First-principles data

CuAu3Sn4Sb4 (space group P-43m); HSE; volume per atom 25.4 Å³ per atom
Si<sub>4</sub>Ge<sub>3</sub>C (space group P-43m); GGA-PBEsol; volume per atom 17.9 Å³ per atom
ScPtP (space group F-43m); WC; volume per atom 17.8 Å³ per atom
AgZrRuRh (space group F-43m); r²SCAN; volume per atom 16.2 Å³ per atom
VCdMgO<sub>4</sub> (space group Cm); r2SCAN+D3(BJ); volume per atom 12.1 Å³ per atom
wolframite-type TaGaO<sub>4</sub> (space group P2/c); B3LYP; volume per atom 10.9 Å³ per atom
NaKCsSb (space group P-3m1); r²SCAN; volume per atom 41.8 Å³ per atom
GaInSc<sub>2</sub>O<sub>6</sub> (space group P-3m1); SG4; volume per atom 12.2 Å³ per atom
SnPdNi<sub>2</sub> (space group P6<sub>3</sub>/mmc); LAK; volume per atom 15.3 Å³ per atom
PtV<sub>3</sub>Hf<sub>2</sub> (space group R-3m), -1.5% uniaxial deformation along [0001]; OFR2; volume per atom 15.9 Å³ per atom
SnPbTeSe (space group P2<sub>1</sub>/m); HISS+SOC; volume per atom 30.8 Å³ per atom
InAg<sub>2</sub>Lu (space group I4/mmm); SevenNet-l3i5 (machine-learned potential); volume per atom 20.8 Å³ per atom
ScIn2N3 (space group P-3m1), -1.5% biaxial strain in the (0001) plane; MS2; volume per atom 12.0 Å³ per atom
InCu<sub>2</sub>N (space group R-3m); r2SCAN+SOC; volume per atom 13.5 Å³ per atom
Cd<sub>5</sub>SrSe<sub>6</sub> (space group C2/m); r²SCAN; volume per atom 24.3 Å³ per atom
Al<sub>2</sub>Pt<sub>4</sub>ScY (space group P-6m2); GGA-PBEsol; volume per atom 17.5 Å³ per atom
Sn3Pb2S2Se3 (space group Imm2); r²SCAN; volume per atom 27.5 Å³ per atom
YBaS<sub>2</sub>F (space group P4/mmm); LDA; volume per atom 23.4 Å³ per atom
SnNiCu (space group P4/nmm); GGA-PBEsol; volume per atom 14.8 Å³ per atom
HfZrGa (space group P4/nmm); HSEsol; volume per atom 20.0 Å³ per atom
CaBaS<sub>2</sub> (space group R-3m), -0.8% biaxial strain parallel to (0001); LAK; volume per atom 28.2 Å³ per atom
AlMo<sub>3</sub>Nb<sub>2</sub> (space group R-3m); r²SCAN; volume per atom 16.7 Å³ per atom
MgRh2O6 (space group P-31m); MACE-MPA-0 (machine-learned potential); volume per atom 11.3 Å³ per atom
SnGe (space group Pmna), +2% uniaxial strain along [010]; HSE; volume per atom 29.0 Å³ per atom